crystal  symmetry  system  theory  remark  result  experiment
MnFePtNi9  Amm2  -1.2% biaxial strain in the (001) plane  PBEsol  -  unit cell dimension a 3.484 angstrom; b 4.947 angstrom; lattice constant c 15.18 angstrom; crystal density 10.59 g cm⁻³; average nearest-neighbor distance ⟨dNN⟩ 2.448 angstrom; shortest center-to-vertex distance in the Pt coordination polyhedron 2.473 angstrom  -
SrEuAl8  Cmmm, #65  -  PBE  -  unit cell dimension a 6.224 angstrom; b 11.23 angstrom; lattice constant c 6.223 angstrom; crystal density 3.476 g cm⁻³; average nearest-neighbor distance ⟨dNN⟩ 2.773 angstrom  -
Sn3CdO4  C2/m, #12  -  rev-vdW-DF2  -  unit cell dimension a 4.899 angstrom; b 4.633 angstrom; lattice constant c 23.33 angstrom; crystal density 6.688 g cm⁻³; average nearest-neighbor distance ⟨dNN⟩ 2.204 angstrom; β (conventional cell) 92.55 deg  -
Pb3SSe2  P-3m1, #164  -  PBEsol  -  unit cell dimension a 4.266 angstrom; lattice constant c 10.46 angstrom; crystal density 8.179 g cm⁻³; average nearest-neighbor distance ⟨dNN⟩ 3.004 angstrom  -
NbW3Se4Te4  Pm, #6  -  PBE+D3(BJ)  -  unit cell dimension a 5.932 angstrom; b 3.420 angstrom; lattice constant c 13.21 angstrom; crystal density 9.110 g cm⁻³; average nearest-neighbor distance ⟨dNN⟩ 2.614 angstrom; β (conventional cell) 90.02 deg  -
Ca2PbSn5  Pmmm, #47  -  PBEsol  -  unit cell dimension a 4.720 angstrom; b 4.722 angstrom; lattice constant c 9.447 angstrom; crystal density 6.947 g cm⁻³; average nearest-neighbor distance ⟨dNN⟩ 3.317 angstrom; shortest center-to-vertex distance in the Sn coordination polyhedron 3.308 angstrom  -
CdFe2O4  I41/amd, #141  -1% equibiaxial strain in (001)  PBEsol  -  unit cell dimension a 5.965 angstrom; lattice constant c 9.052 angstrom; crystal density 5.941 g cm⁻³; average nearest-neighbor distance ⟨dNN⟩ 2.007 angstrom; shortest center-to-vertex distance in the Fe coordination polyhedron 1.983 angstrom; d_max from Fe to its first coordination shell 2.076 angstrom  unstrained CdFe2O4 (cubic spinel, Fd-3m): density 5.898 g/cm³ (ceramic, 298 K, X-ray density)
Ge9Si  R3m, #160  uniaxially strained by -2% along [11-20]  LDA  -  unit cell dimension a 3.953 angstrom; lattice constant c 48.54 angstrom; crystal density 5.237 g cm⁻³; average nearest-neighbor distance ⟨dNN⟩ 2.401 angstrom; shortest center-to-vertex distance in the Si coordination polyhedron 2.380 angstrom; d_max from Si to its first coordination shell 2.407 angstrom  -
InAlPAs  Cc, #9  -  PBEsol  -  unit cell dimension a 8.167 angstrom; b 8.166 angstrom; lattice constant c 7.037 angstrom; crystal density 4.288 g cm⁻³; average nearest-neighbor distance ⟨dNN⟩ 2.438 angstrom; β (conventional cell) 125.2 deg  -
Mn4AuZn3  P4/mmm, #123  -  PBE  -  unit cell dimension a 3.090 angstrom; lattice constant c 12.17 angstrom; crystal density 8.759 g cm⁻³; average nearest-neighbor distance ⟨dNN⟩ 2.646 angstrom; shortest center-to-vertex distance in the Mn coordination polyhedron 2.618 angstrom; d_max from Mn to its first coordination shell 3.361 angstrom  -
Cu4Zn4AsP3  P-43m, #215  -  PBE  -  unit cell dimension a 5.743 angstrom; crystal density 5.993 g cm⁻³; average nearest-neighbor distance ⟨dNN⟩ 2.462 angstrom  -
Ta2WMoSe8  P3m1, #156  -  PBE+D3(BJ)  -  unit cell dimension a 3.351 angstrom; lattice constant c 25.35 angstrom; crystal density 8.578 g cm⁻³; average nearest-neighbor distance ⟨dNN⟩ 2.562 angstrom; shortest center-to-vertex distance in the Mo coordination polyhedron 2.540 angstrom; d_max from Mo to its first coordination shell 2.541 angstrom  -
Mn4FeNi5  P4/mmm, #123  -  PBE  -  unit cell dimension a 2.797 angstrom; lattice constant c 15.69 angstrom; crystal density 7.700 g cm⁻³; average nearest-neighbor distance ⟨dNN⟩ 2.521 angstrom  -
ZrTiO4  P21/m, #11  external pressure of 6 GPa  r2SCAN  doubtful: the cell's symmetry or starting geometry may have kept it from a lower structure  unit cell dimension a 6.202 angstrom; b 3.635 angstrom; lattice constant c 6.603 angstrom; crystal density 5.299 g cm⁻³; average nearest-neighbor distance ⟨dNN⟩ 1.907 angstrom; shortest center-to-vertex distance in the Ti coordination polyhedron 1.778 angstrom  ZrTiO4 (orthorhombic, Pbcn) at ambient pressure: density 5.15 g/cm³ (theoretical density from unit cell)
TaWCSi  C2/m, #12  +2.4% equibiaxial strain in (001)  PBEsol  -  unit cell dimension a 11.40 angstrom; b 3.161 angstrom; lattice constant c 6.217 angstrom; crystal density 12.63 g cm⁻³; average nearest-neighbor distance ⟨dNN⟩ 2.272 angstrom; shortest center-to-vertex distance in the Si coordination polyhedron 2.469 angstrom  -
HfTiSi2  Pmn21, #31  uniaxially strained by +2% along [100]  PBEsol  -  unit cell dimension a 3.761 angstrom; b 6.584 angstrom; lattice constant c 5.086 angstrom; crystal density 7.451 g cm⁻³; average nearest-neighbor distance ⟨dNN⟩ 2.530 angstrom; shortest center-to-vertex distance in the Hf coordination polyhedron 2.656 angstrom  -